Simulation summary

The (001) surface of ZnO (space group Pnma) (5.2 Å film) was studied in HLE16, where its valence band maximum below the vacuum level equals 7.0 eV. Measurements on ZnO (P63mc) find an ionisation energy of 7.82 eV (photothreshold).